{"compound": "barium telluride BaTe3", "space_group": "P-421m", "method": "PET-OMat-S (machine-learned potential)", "average volume per atom [Å³/atom]": 35.8}
{"compound": "intermetallic La4InSnPb4", "space_group": "P4/m", "method": "SevenNet-0 (machine-learned potential)", "average volume per atom [Å³/atom]": 32.1}